r2SCAN+rVV10 predicts that C$_6$H$_{10}$Cl$_2$N$_4$ (#14) has a mean atoms-in-molecules (AIM) charge on C of 0.43 e, a mean atoms-in-molecules (AIM) charge on H of 0.41 e, a mean atoms-in-molecules (AIM) charge on N of -1.30 e and a mean atoms-in-molecules (AIM) charge on Cl of -0.76 e. r2SCAN meta-GGA gives LaYCuGa (F-43m) a mean atoms-in-molecules (AIM) charge on La of 1.23 e, a mean atoms-in-molecules (AIM) charge on Y of 1.53 e, a mean atoms-in-molecules (AIM) charge on Cu of -1.12 e and a mean atoms-in-molecules (AIM) charge on Ga of -1.64 e. r2SCAN meta-GGA gives LaNi$_3$Si$_2$ (#194) a mean atoms-in-molecules (AIM) charge on La of 1.47 e, a mean atoms-in-molecules (AIM) charge on Ni of -0.45 e and a mean atoms-in-molecules (AIM) charge on Si of -0.06 e. r2SCAN meta-GGA predicts that Ir$_3$Sc$_2$Zr (#123) has a mean atoms-in-molecules (AIM) charge on Sc of 1.63 e, a mean atoms-in-molecules (AIM) charge on Zr of 1.74 e and a mean atoms-in-molecules (AIM) charge on Ir of -1.67 e. r2SCAN+U+rVV10 gives Rb2MnI4 (P21/m) a mean atoms-in-molecules (AIM) charge on Rb of 0.84 e, a mean atoms-in-molecules (AIM) charge on Mn of 1.14 e and a mean atoms-in-molecules (AIM) charge on I of -0.71 e. r2SCAN meta-GGA predicts that NbNiPd$_2$ (#59) has a mean atoms-in-molecules (AIM) charge on Nb of 1.44 e, a mean atoms-in-molecules (AIM) charge on Ni of -0.25 e and a mean atoms-in-molecules (AIM) charge on Pd of -0.59 e. r2SCAN meta-GGA predicts that Eu$_2$Li$_3$N$_4$Nb (#15) has a mean atoms-in-molecules (AIM) charge on Li of 0.86 e, a mean atoms-in-molecules (AIM) charge on Eu of 1.40 e, a mean atoms-in-molecules (AIM) charge on Nb of 2.13 e and a mean atoms-in-molecules (AIM) charge on N of -1.88 e. r2SCAN meta-GGA predicts that cubic BaBiO3 (Fm-3m) has a mean atoms-in-molecules (AIM) charge on Ba of 1.62 e, a mean atoms-in-molecules (AIM) charge on Bi of 2.28 e and a mean atoms-in-molecules (AIM) charge on O of -1.30 e. r2SCAN meta-GGA gives Pt$_2$Sc (#141) a mean atoms-in-molecules (AIM) charge on Sc of 1.68 e and a mean atoms-in-molecules (AIM) charge on Pt of -0.84 e. r2SCAN+rVV10 gives Cs$_6$InP$_3$ (#11) a mean atoms-in-molecules (AIM) charge on Cs of 0.68 e, a mean atoms-in-molecules (AIM) charge on In of 0.54 e and a mean atoms-in-molecules (AIM) charge on P of -1.53 e. r2SCAN meta-GGA gives In$_3$Nb$_{12}$Si (#47) a mean atoms-in-molecules (AIM) charge on Nb of 0.30 e, a mean atoms-in-molecules (AIM) charge on In of -0.80 e and a mean atoms-in-molecules (AIM) charge on Si of -1.17 e. r2SCAN meta-GGA predicts that CNV$_4$Zn$_2$ (#164) has a mean atoms-in-molecules (AIM) charge on V of 1.17 e, a mean atoms-in-molecules (AIM) charge on Zn of -0.56 e, a mean atoms-in-molecules (AIM) charge on C of -1.82 e and a mean atoms-in-molecules (AIM) charge on N of -1.76 e. r2SCAN+U+rVV10 predicts that Ag$_5$Cl$_8$Mn (#82) has a mean atoms-in-molecules (AIM) charge on Ag of 0.67 e, a mean atoms-in-molecules (AIM) charge on Mn of 1.45 e and a mean atoms-in-molecules (AIM) charge on Cl of -0.60 e. r2SCAN meta-GGA predicts that InZn$_3$Zr$_5$ (#193) has a mean atoms-in-molecules (AIM) charge on Zr of 0.88 e, a mean atoms-in-molecules (AIM) charge on Zn of -1.25 e and a mean atoms-in-molecules (AIM) charge on In of -0.65 e. r2SCAN+rVV10 gives C$_{14}$H$_{19}$N$_3$O$_3$ (#4) a mean atoms-in-molecules (AIM) charge on C of 0.37 e, a mean atoms-in-molecules (AIM) charge on H of 0.14 e, a mean atoms-in-molecules (AIM) charge on O of -1.28 e and a mean atoms-in-molecules (AIM) charge on N of -1.33 e. r2SCAN+rVV10 predicts that BGSe (#31) has a mean atoms-in-molecules (AIM) charge on Ba of 1.55 e, a mean atoms-in-molecules (AIM) charge on Ga of 1.07 e and a mean atoms-in-molecules (AIM) charge on Se of -0.83 e.